1. Si2ON2 (space group Cmc21), C on N's site: G0W0 from r²SCAN + r²SCAN relaxation energies (remark: the host's gap may be too narrow; not converged with the cell's size; not checked against measurements) acceptor level (0/1-) above Ev 3.30 eV
2. AlAs, point defect Ta_i: DD-RSH-CAM (remark: a lower state may be missing; spin-orbit coupling matters here, and is left out; less sure for a partly filled d or f shell; this method missed its lab check) double donor level (2+/1+) above Ev 1.20 eV, double donor level (2+/1+) below Ec 1.03 eV, donor level (1+/0) above Ev 1.68 eV, donor level (1+/0) below Ec 0.56 eV
3. wurtzite CdSe, point defect Br_Se: DD-RSH-CAM + a hydrogenic model with r²SCAN's band mass (remark: spin-orbit coupling matters here, and is left out; this method missed its lab check) donor level (1+/0) above Ev 2.09 eV, donor level (1+/0) below Ec 0.02 eV
4. Ca atom dissolved interstitially in amorphous AlN, averaged over cells with only the lowest-energy site of each counted: r²SCAN (remark: not checked against measurements; a learned potential made the glass; a charge between them is left out, as it didn't stay on the guest) transition level (2+/0) above Ev 1.65 eV